Computed values

Formula & Symmetry & Method & Remark & Harmonic mean of the directional hole effective masses [m₀] \\
\hline
ScTaO4 & I-4m2 & GLLB-SC & - & 2.168 \\
HfSiC$_2$ & R3m & LDA (VWN) & doubtful & 1.183 \\